Calculations on the Sc-Ag compound ScAg (#129) with r2SCAN meta-GGA yield a wavenumber of the lowest-lying optical phonon at the Brillouin zone centre (negative if imaginary) of 104.3 1/cm. Calculations on C3Si (#115) ((001) biaxial strain, ε = +2%) with DFT (PBEsol) yield a wavenumber of the lowest-lying optical phonon at the Brillouin zone centre (negative if imaginary) of 467.8 1/cm and an average electronic part of the relative permittivity of 7.183. With DFT (PBEsol), we obtain for Mg6SeTe5 (#65) ((001) biaxial strain, ε = +0.8%) a wavenumber of the lowest-lying optical phonon at the Brillouin zone centre (negative if imaginary) of -45.64 1/cm. Calculations on ordered CaCl0.4Br1.6 (#85) with DFT (PBEsol) yield a wavenumber of the lowest-lying optical phonon at the Brillouin zone centre (negative if imaginary) of 36.75 1/cm, an average electronic part of the relative permittivity of 3.842, an isotropically averaged refractive index n(λ → ∞) of 1.960 and a birefringence (ne − no) of -0.028. Calculations on GeSi11 (#8) with GFN1-xTB (tight binding) yield a wavenumber of the lowest-lying optical phonon at the Brillouin zone centre (negative if imaginary) of 78.07 1/cm. Calculations on CaBe2CS (#156) with SevenNet-l3i5 (machine-learned potential) yield a wavenumber of the lowest-lying optical phonon at the Brillouin zone centre (negative if imaginary) of 165.8 1/cm. With MACE-MPA-0 (machine-learned potential), we obtain for alpha-Ti ((0001) biaxial strain, ε = +1%) a wavenumber of the lowest-lying optical phonon at the Brillouin zone centre (negative if imaginary) of 108.3 1/cm. Calculations on the Ni-In-Bi compound Ni2In2Bi (#156) with PET-OMat-S (machine-learned potential) yield a wavenumber of the lowest-lying optical phonon at the Brillouin zone centre (negative if imaginary) of 33.53 1/cm. Calculations on cubic perovskite BaZrO3 with PET-MAD-S 1.6+D3(BJ) (machine-learned potential) yield a wavenumber of the lowest-lying optical phonon at the Brillouin zone centre (negative if imaginary) of 110.4 1/cm. Calculations on dhcp Al (P63/mmc) with DFT (PBEsol) yield a wavenumber of the lowest-lying optical phonon at the Brillouin zone centre (negative if imaginary) of 86.60 1/cm. With DFT (PBEsol), we obtain for LiAg2Al (Fm-3m) a wavenumber of the lowest-lying optical phonon at the Brillouin zone centre (negative if imaginary) of 106.0 1/cm. With DFT (PBE), we obtain for AuAlN2 (R3m) a wavenumber of the lowest-lying optical phonon at the Brillouin zone centre (negative if imaginary) of 104.2 1/cm. Calculations on C11b WSi2 ((100) in-plane biaxial strain of -2.25%, no out-of-plane cell relaxation) with DFT (PBE) yield a wavenumber of the lowest-lying optical phonon at the Brillouin zone centre (negative if imaginary) of 273.4 1/cm. With SevenNet-l3i5 (machine-learned potential), we obtain for yttrium scandium aluminum oxide (YScAl2O6) (#164) a wavenumber of the lowest-lying optical phonon at the Brillouin zone centre (negative if imaginary) of 118.4 1/cm. With DFT-LDA, we obtain for Li2Be2SiS (#99) (remark: doubtful) a wavenumber of the lowest-lying optical phonon at the Brillouin zone centre (negative if imaginary) of 61.82 1/cm. Calculations on CuAu-type Ga0.5In0.5As ((001) biaxial strain, ε = +1%) with PET-OMat-S (machine-learned potential) yield a wavenumber of the lowest-lying optical phonon at the Brillouin zone centre (negative if imaginary) of 53.89 1/cm.